DFT results

According to r²SCAN on HSE06 geometries, a substitutional P impurity at the N site complexed with a substitutional Mn impurity at the Ga site in wurtzite gallium(III) nitride (space group P63mc, hexagonal) (charge +1, spin 3/2, about Cs symmetry, nucleus: Mn with 3 N at 1.88 to 1.89 Å and 1 P at 2.21 Å, part of the defect and with the most spin) (remark: transition-metal guests' couplings missed their lab check; the orbital term is left out, and may be large) has a ⁵⁵Mn Fermi contact parameter of -44.1 MHz and an axial hyperfine constant b(⁵⁵Mn) (A∥ = A_iso + 2b) of -8.45 MHz.